First-principles data

PBEsol run on lone Al adatom on stepped Hf(0001) at the B step (triangular microfacet) finished: energy at the step's foot relative to the terrace = -0.733 eV
r2SCAN ΔSCF on r2SCAN+rVV10 geometries run on bare, unpassivated (110) NiAl, surface Ni atom (bonded to 6 Al and 4 Ni, and to Nb of the adsorbate; 0.2 Å below the adsorbate-free surface's top heavy atom) beside intact adsorbed NbCl5, at a coverage of 1.08/nm² (remark: its lab check passed, but had no case like this) finished: core-level Ni 2p3/2 binding energy (from the Fermi level, calibrated to one measured line) = 853.26 eV, core-level Ni 2p3/2 binding-energy shift (relative to the substrate's own line) = 0.39 eV, initial-state part of the Ni 2p3/2 shift (relative to the substrate's own line) = 0.46 eV, final-state (screening) part of the Ni 2p3/2 shift (relative to the substrate's own line) = -0.07 eV
r2SCAN+rVV10 with HSE06 band edges run on Ge4SeS3 (P-1, triclinic), point defect Ta_{Ge}, alloy with ordered site occupancy, 2i crystallographic site with 3 adjacent sulfur atoms, 2.44 Å away on average (remark: such peaks were too low in GaN) finished: emission peak if radiative (electron capture at charge +1) = 0.72 eV
rev-vdW-DF2//r2SCAN+rVV10 run on acetic acid adsorbed on bare anatase TiO2(001), undissociated, 0.78 molecules/nm² (remark: the real surface's reconstruction is left out; the surface is metastable, as it has a lower form; at best metastable, as a reacted form is lower in r2SCAN+rVV10; a bond of the surface opens) finished: adsorption energy (negative if bound) = -1.86 eV
DD-PBE0 run on one H atom captured in an O vacancy in a-AlSnZnO_x (Al:Sn:Zn = 1:2:4), sample size 6 (sites that can act as electron traps), Fermi level at E_C (remark: a learned potential made the glass; not checked against measurements) finished: share of sites whose stable charge is +1 = 67 %, share of sites whose stable charge is -1 = 33 %
RPBE run on a single W adatom on Au(111) under 3% of biaxial compression (remark: not checked against measurements; the adatom is metastable, as it's lower once it enters or rearranges the surface) finished: hopping diffusion barrier in the easiest direction = 0.131 eV, barrier for exchange with a surface atom = 0.153 eV
r2SCAN on HSE06 geometries run on baddeleyite-type HfO2, Ca_{Hf}–Nb_{Hf}, charge -2, spin 1/2, about C1 symmetry, nucleus: Ca with 7 O at 2.21 to 2.41 Å, part of the defect, 3.26 Å from the atom with the most spin (remark: the isotropic part lacks core polarization) finished: isotropic ⁴³Ca hyperfine coupling a = -0.28 MHz, axial ⁴³Ca hyperfine coupling b (A∥ = a + 2b) = -0.13 MHz
rev-vdW-DF2 run on adsorbed SiCl2I2 on the silicon-terminated (210) surface of HfSi (indexed with b < c < a) (remark: a pose with a barely broken bond is lower; some starts fell apart, so it may be short-lived) finished: zero-point energy change on adsorption = -0.01 eV, net Bader charge on the adsorbate = -0.98 e, work function change on adsorption (one adsorbate per 1.07 nm²) = 0.79 eV, highest harmonic wavenumber of the adsorbate = 451 cm-1
r2SCAN ΔSCF run on amorphous ternary oxide containing gallium and zinc in a mole ratio of 1 to 2, Zn atom (with a share of the trapped electrons; neighbours O at 2.01, 2.02, 2.10 and 2.45 Å; nearest metal Zn at 2.61 Å; 1.61 Å from the defect) at an O vacancy (charge 0; the missing O was bonded to 4 Zn; nearest metals Zn at 1.5 Å, Zn at 1.6 Å, Zn at 1.9 Å, Zn at 2.2 Å and Zn at 3.1 Å) (remark: not checked against measurements; a learned potential made the glass) finished: core-level Zn 2p binding-energy shift (relative to its element's mean in the defect-free film) = 0.30 eV
one-shot HSE06 on r2SCAN+rVV10 orbitals and geometries run on substrate-free Hf0.5Zr0.5O2 film 6 cation layers thick, cut parallel to the (-111) plane of the monoclinic P21/c crystal, Hf and Zr in alternate planes, bare, doped with 1 N for O and 1 F for O per 44 Å² cell, dopants in the second cation layer (remark: not checked against measurements; the k-mesh can miss a band edge) finished: ionisation energy (face near the dopants) = 7.66 eV, ionisation energy (far face) = 7.59 eV, electron affinity (face near the dopants) = 2.50 eV, electron affinity (far face) = 2.42 eV, theoretical band gap (counting any surface states) = 5.17 eV
r2SCAN ΔSCF run on amorphous In-Ga-Zn oxide (In:Ga:Zn = 10:1:1), O atom (of a hydroxyl; neighbours In at 2.17 Å (which has 6 O), Ga at 2.28 Å (6 O), In at 2.35 Å (5 O); H at 0.979 Å; 0.98 Å from the defect) at interstitial H (charge -1; as a hydroxyl; nearest metals In at 2.5 Å, In at 2.7 Å, In at 2.8 Å, Ga at 2.8 Å and Ga at 2.9 Å) (remark: a learned potential made the glass; it may ionize in a larger cell; metals trap two of the electrons, and in HSE06 such forms are almost never as stable as charge +1; without the cell's charged background, about 0.2 eV higher per unit of positive charge) finished: core-level O 1s binding-energy shift (relative to its element's mean in the defect-free film) = 0.98 eV
r2SCAN ΔSCF on r2SCAN+rVV10 geometries run on (0001)-oriented wurtzite-phase ZnO, surface-hydroxylated to 5.6 bridging OH groups/nm², C atom (bonded to 3 H and N; one of 4 alike) of intact adsorbed SiMe2(NMe2)2, at a coverage of 0.92/nm² (remark: not checked against measurements; the slab has an unscreened polarization field; a bond of the surface opens) finished: core-level C 1s binding-energy shift (relative to C bonded to 3 H and N in gaseous SiMe2(NMe2)2) = -2.06 eV, initial-state part of the C 1s shift (relative to C bonded to 3 H and N in gaseous SiMe2(NMe2)2) = -0.65 eV, final-state (screening) part of the C 1s shift (relative to C bonded to 3 H and N in gaseous SiMe2(NMe2)2) = -1.41 eV
rev-vdW-DF2 run on hydroxylated α-Al2O3(0001), with 15.3 bridging OH per nm², band of the bend of CH bonded to two C and Ru (mixed with the C-C stretch of CH bonded to two C and Ru; wag of CH2 bonded to two C; the highest in wavenumber of 7 such; 2 modes per cell) at the reacting site after the step Ru(chd)(CO)3 → Ru(chd)(CO)2* + CO (chd = 1,3-cyclohexadiene), 1.4 nm² cell (remark: not checked against measurements; the product may have lower forms) finished: infrared intensity (per cell, field normal to the surface) = 2.7 km/mol
harmonic transition-state theory on r2SCAN+rVV10//rev-vdW-DF2 run on the reaction RhF6* → RhF5* + F* on Si-terminated MnP-type RhSi(011) (axes b < a < c) precovered with 12.6 Si per nm², 1.58 nm² cell (remark: the same calculation in rev-vdW-DF2 missed its lab check on clean surfaces' barriers; the surface itself rearranges; the layer rearranges into a higher form than its reference, and a lower one may exist; an adsorbed state may be short-lived; it may split as it lands; the search may have missed a lower arrangement of the layer; no saddle was found on the path; may be too fast, as any rise to the separated fragments isn't counted; further bonds break past the saddle) finished: log10 of the forward rate constant in s⁻¹ (200 °C) = 12.9, log10 of the forward rate constant in s⁻¹ (300 °C) = 13.0, log10 of the forward rate constant in s⁻¹ (400 °C) = 13.1
r2SCAN run on InAlP2 (P-4m2, tetragonal), point defect I_{P} finished: Bader charge of the I atom (defect charge +2) = -0.66 e, Bader charge of the I atom (defect charge 0) = -0.72 e
RPBE run on a Si dangling bond (backed by two O and one Si) near the interface of SiO2 on Si0.75Ge0.25(110) strained to Si, 1.4 Å into the amorphous SiO2 from interface 1, total charge 0, reaction: Si-Cl + H2O → Si-OH + HCl (remark: one path at one site in one model; not checked against measurements) finished: reaction energy (final less initial state) = -0.09 eV
ωB97M-V/SMD//B3LYP-D4 run on intermediate 2 of the aqueous Hf(OH)2F-OHf(OH)3 + H3PO4 reaction (Hf-O bond breaking, cluster model of HfO2), 3 further explicit waters, etchant at 1 mol/L, a path on which the metal first binds the new group; at this point: with the bond whole and a new group other than water on the metal finished: Hf-O Wiberg bond order (bond to the leaving group) = 0.45, intrinsic atomic orbital charge on the leaving O = -0.81 e
r2SCAN-D4/SMD//B3LYP-D4 run on cleavage of the Si–N bond by HF in water for the SiF3-N(CH3)SiH3 cluster model of SiCN, associative attack at 1 molar etchant, with 3 more water molecules included explicitly (remark: this method missed its lab check) finished: Gibbs energy of the reactant complex relative to the separated reactants (25 °C) = 29.0 kJ/mol, Gibbs energy of the first transition state relative to the separated reactants (Si-F forms and H transfer, 25 °C) = 31.2 kJ/mol, Gibbs energy of the first intermediate relative to the separated reactants (adduct, 25 °C) = 1.9 kJ/mol, Gibbs energy of the second intermediate relative to the separated reactants (adduct, 25 °C) = -28.3 kJ/mol, Gibbs energy of the third transition state relative to the separated reactants (Si-O forms, 25 °C) = -16.0 kJ/mol, Gibbs energy of the third intermediate relative to the separated reactants (adduct, 25 °C) = -56.2 kJ/mol
LAK on r2SCAN geometries run on amorphous indium gallium zinc oxide with an atomic ratio of In:Ga:Zn = 4:1:1, Ga atom (bonded to 4 O; 3.01 Å from the defect) at an O vacancy holding one H (charge +1; as H on metal; the missing O was bonded to 4 In; nearest metals In at 2.1 Å, In at 2.3 Å, In at 2.5 Å, In at 2.6 Å and Ga at 3.3 Å) (remark: such values missed their lab check; a learned potential made the glass) finished: quadrupole coupling C_Q of ⁷¹Ga = 13.4 MHz
HSE06 run on hexagonal La2O3 (P-3m1), Si on La's site next to a vacancy of La, charge -1, spin 1/2, about C1 symmetry, nucleus: La with 7 O at 2.35 to 2.99 Å, 4.15 Å from the atom with the most spin (remark: this charge is never the stable one; the isotropic part lacks core polarization) finished: isotropic ¹³⁹La hyperfine coupling a = 1.55 MHz, axial ¹³⁹La hyperfine coupling b (A∥ = a + 2b) = 2.67 MHz
PBE0-D3(BJ)//ωB97X-D3(BJ) run on gaseous YCl3(py), name: trichloro(pyridine)yttrium (remark: not checked against measurements) finished: vertical ionization energy = 10.02 eV, adiabatic ionization energy = 9.41 eV, vertical electron affinity = 1.02 eV, adiabatic electron affinity = 1.53 eV, anion vertical detachment energy = 1.89 eV
LAK on r2SCAN geometries run on amorphous Ga-Zn oxide (Ga:Zn = 5:1), Ga atom (bonded to 6 O; 2.85 Å from the defect) at interstitial H (charge -1; as a hydroxyl; nearest metals Ga at 2.4 Å, Ga at 2.5 Å, Ga at 2.8 Å, Ga at 3.0 Å and Ga at 3.2 Å) (remark: such values missed their lab check; a learned potential made the glass; metals trap two of the electrons; includes a lasting rearrangement of the glass) finished: quadrupole coupling C_Q of ⁷¹Ga = -14.3 MHz
transition-state theory on r2SCAN+rVV10 with RPBE's prefactor run on a single Co adatom on Co(0001) with Cr in a quarter of its top layer (remark: not checked against measurements; the added element's arrangement is assumed) finished: rate per path of hopping in the easiest direction (25 °C) = 3.4 s⁻¹, rate per path of hopping in the easiest direction (100 °C) = 870 s⁻¹, rate per path of hopping in the easiest direction (250 °C) = 480000 s⁻¹, rate per path of hopping in the easiest direction (400 °C) = 1.6e+07 s⁻¹
r2SCAN+rVV10 run on β-phase Si3N4 (0001) surface with areal densities of 6.0 NH2/nm² and 6.0 NH/nm², band of the scissor of NH2 bonded to Si (2 modes per cell) at the reacting site after the step N-H* + Si(nPr)(OMe)3 → N-Si(nPr)(OMe)2* + MeOH, in-plane cell area of 1.5 nm² (remark: not checked against measurements; the product may have lower forms) finished: infrared intensity (per cell, field normal to the surface) = 29 km/mol
PBEsol ΔSCF on r2SCAN+rVV10 geometries run on bare, unpassivated (110) GaAs, Cl atom (bonded to Ti, and to Ga of the surface; one of 2 alike) of intact adsorbed TiCl4, at a coverage of 0.74/nm² (remark: its lab check passed, but had no case like this) finished: core-level Cl 2p3/2 binding energy (from the vacuum level of the adsorbate-free surface, calibrated to one measured line) = 203.71 eV
r2SCAN+rVV10 run on Sr-Sn co-doped wurtzite AlN with 25% Sr and 25% Sn on the cation sites, 0 GPa, one Al24Sr12Sn12N48 quasirandom supercell, lowest of the unconstrained ferroelectric switching paths found, 48 formula units finished: volume per cation site (at the transition state) = 27.74 Å³, c/a ratio (at the transition state) = 1.603, theoretical band gap (at the transition state) = 0.67 eV
HSE06 on r2SCAN geometries run on amorphous ternary oxide containing indium and gallium in a mole ratio of 1 to 1, In atom (neighbours O at 2.07, 2.09, 2.21, 2.22, 2.26 and 2.47 Å; nearest metal Ga at 2.95 Å; 3.39 Å from the defect) at an O vacancy (charge +2; the missing O was bonded to 1 In and 2 Ga; nearest metals Ga at 1.8 Å, Ga at 2.3 Å, In at 2.5 Å, In at 3.1 Å and In at 3.4 Å) (remark: such values missed their lab check, which had only other elements; a learned potential made the glass) finished: quadrupole coupling C_Q of ¹¹⁵In = -299 MHz, field-gradient asymmetry η = 0.31
harmonic transition-state theory on RPBE//rev-vdW-DF2 run on reaction H2O* + Cl* → HCl* + OH* on Al/Cu-terminated η2-CuAl(001) (axes b < c < a) finished: log10 of the backward rate constant in s⁻¹ (300 °C, per site at unit coverages) = 13.1
r2SCAN run on amorphous indium gallium zinc oxide with an atomic ratio of In:Ga:Zn = 5:1:6, In atom (bonded to 6 O; 2.91 Å from the defect) at interstitial H (charge -1; as a hydroxyl; nearest metals Zn at 2.6 Å, In at 2.7 Å, Ga at 2.8 Å, In at 2.9 Å and In at 2.9 Å) (remark: not checked against measurements; a learned potential made the glass; it may ionize in a larger cell; metals trap two of the electrons, and in HSE06 such forms are almost never as stable as charge +1; without the cell's charged background, about 0.2 eV higher per unit of positive charge; with the core hole its sign may differ) finished: initial-state In 1s binding-energy shift (relative to its element's mean in the defect-free film) = 0.04 eV, initial-state In 1s binding-energy shift (relative to the same atom without the defect) = 0.11 eV
RPBE ΔSCF on r2SCAN+rVV10 geometries run on bare, unpassivated (100) TiN, Si atom (bonded to 3 H, and to 2 Ti of the surface) of intact adsorbed SiH3, at a coverage of 0.86/nm² (remark: its lab check passed, but had no case like this) finished: core-level Si 2p3/2 binding energy (from the Fermi level, calibrated to one measured line) = 99.81 eV
HSE06//r2SCAN+rVV10 run on fluorinated MgO(111) surface, 13.1 bridge-bonded F per nm², carrying 8.7 adsorbed HF per nm², removal of one surface atom as H2O(g), surface area of 0.92 nm² per cell (remark: not checked against measurements; a rebuilt layer, which a real surface needn't reach; an upper bound) finished: removal energy (at the easiest site found, with any ligands taken from the surface) = 0.94 eV
r2SCAN run on amorphous ternary oxide containing indium and gallium in a mole ratio of 2 to 1, In atom (bonded to 6 O; 3.34 Å from the defect) at an O vacancy holding two H (charge +2; as one H on metal and a hydroxyl; the missing O was bonded to 1 In and 2 Ga; nearest metals Ga at 1.8 Å, Ga at 2.0 Å, In at 2.6 Å, In at 3.3 Å and In at 3.3 Å) (remark: not checked against measurements; a learned potential made the glass; includes a lasting rearrangement of the glass; without the cell's charged background, about 0.2 eV higher per unit of positive charge; with the core hole its sign may differ) finished: initial-state In 1s binding-energy shift (relative to its element's mean in the defect-free film) = 0.29 eV, initial-state In 1s binding-energy shift (relative to the same atom without the defect) = 0.12 eV